First-principles data

Task: estimate the r2SCAN result for Al2BP3 (P3m1, No. 156) (under uniaxial strain of +2% in the [0001] direction).
Answer: lowest optical phonon at the zone centre (negative if imaginary) 104.4 cm⁻¹, mean lattice thermal conductivity at 300 K 32.26 W/(m K), lattice thermal conductivity across the c axis at 300 K 30.61 W/(m K), lattice thermal conductivity along the c axis at 300 K 35.56 W/(m K) and mean lattice thermal conductivity at 300 K with a single isotope of each element 32.40 W/(m K)

Q: What does PBEsol give for AlGaNP (R3m, No. 160)?
A: The density of states within about 0.2 eV of the Fermi level is 0.078 states/eV per atom, the shear modulus (Hill average) is 55.13 GPa, the Young's modulus (Hill average) is 142.5 GPa, the elastic constant C11 is 187.5 GPa, the elastic constant C12 is 75.37 GPa and the elastic constant C13 is 63.12 GPa.